Computed values

Formula; System; Functional; Remark; ΔEf(min) + ΔEm(long-range) for charge state +1 [eV]
H interstitial in 1:1:1 (In:Ga:Mg) amorphous In-Ga-Mg oxide; 154-atom model no. 6, EF = E_CBM, chemical potential from ½H₂; HISS; "a learned potential made the glass; the activation energy is too high, to judge by measurements on In-Ga-Zn oxides"; 0.98